Compound & Space group & Case & Theory & Remark & Result \\
\hline
m-zirconium oxide & - & N substitutional on O next to a N substitutional on O, charge +2, spin 1, on the O site with 3 Zr at a mean 2.09 Å and the O site with 3 Zr at a mean 2.09 Å, about C1 symmetry, nucleus: Zr with 6 O at 2.03 to 2.31 Å and 1 N at 2.35 Å, 3.13 Å from the atom with the most spin & PBEsol on HSE06 geometries & the ground state is unsure & quadrupole coupling eQVzz/h of ⁹¹Zr -29.3 MHz; net spin on the atom (in its Voronoi cell) 0.062 electrons \\
ordered Hf0.5Zr0.5O2 & Pc & La substitutional on Zr next to a W substitutional on Hf, polar orthorhombic phase, Hf and Zr in alternate (001) planes, charge -2, spin 3/2, about C1 symmetry, nucleus: Zr with 7 O at 2.05 to 2.25 Å, 3.38 Å from the atom with the most spin & PBEsol on HSE06 geometries & not checked against measurements & quadrupole coupling eQVzz/h of ⁹¹Zr -16.8 MHz \\